r2SCAN+rVV10 gives normal spinel magnesium thioindate a hydrogenic donor binding energy of 50.8 meV, a hydrogenic donor radius of 12.6 Å and a static permittivity εs in the screened Coulomb potential of a point charge of 11.2. r2SCAN meta-GGA predicts that ZnGa2Se2S2 (P-421m) has a hydrogenic donor binding energy of 33.1 meV, a hydrogenic donor radius of 23.2 Å and a static permittivity εs in the screened Coulomb potential of a point charge of 9.4.